Calculated properties

According to TASK, Li2PtH6 (lithium hexahydridoplatinate(IV)) [Fm-3m, cubic] (+2% uniaxial strain along [110]) has a theoretical minimum direct band gap of 5.379 eV.